DFT results

| Compound | Symmetry | Case | measured | Functional | Remark | Magnetic moment [μ_B/atom] |
|---|---|---|---|---|---|---|
| Mn2Fe2Co | Cm | - | - | optB88-vdW | doubtful | 0.3 |
| vanadium tantalum oxide (VTaO$_4$) | Cmc2$_1$, #36 | - | - | BLYP | - | 0.3 |
| strontium manganese oxide (SrMnO$_3$) | P6$_3$/mmc, #194 | in the BaMnO$_3$ lattice | - | HSE06 | - | 0.6 |
| Mn$_2$Co$_4$GeSb | R-3m, #166 | - | - | GGA-PBEsol | - | 1.4 |
| cadmium manganese selenide (Cd$_4$MnSe$_5$) | R3m, #160 | pressurized to 4 GPa | - | GGA-PBEsol | - | 0.5 |
| CrPCl | - | freestanding sheet, +3% in-plane uniaxial strain perpendicular to the shortest lattice vector | - | GGA-PBEsol | - | 0.7 |
| SrFe2SiO6 | C2 | - | - | r²SCAN | - | 0.0 |
| fcc Co | - | uniaxially strained by -1% along [110] | unstrained Co (fcc, Fm-3m): saturation moment per atom 1.7 μB (bulk phase value) | GGA-PBEsol | - | 1.6 |
| gadolinium gallium phosphide (Gd$_3$GaP$_3$) | Pnma, #62 | - | - | PBE+U | - | 3.1 |
| titanium vanadium oxide (TiVO$_4$) | Pc, #7 | +2.25% equibiaxial strain in (001), other strain components zero | - | LDA | - | 0.2 |
| Mn3FeGe4 | R3 | at 2 GPa | - | LAK | - | 1.2 |
| nickel indium sulfide (NiIn$_2$S$_4$) | Fd-3m, #227 | - | - | GGA-PBEsol | not the ground state | 0.2 |
| Ca3MnGe2O8 | C2/c | - | - | PBE+U | - | 0.4 |
| Co$_2$Ni intermetallic | P-3m1, #164 | - | - | vdW-DF-C09 | - | 1.3 |
| scandium bismuth iron oxide (Sc$_2$BiFeO$_6$) | Cm, #8 | - | - | GGA-PBE | - | 0.5 |
| titanium bromide (TiBr$_3$) | - | freestanding sheet, isotropic in-plane strain of +1.5% | - | LDA | - | 0.2 |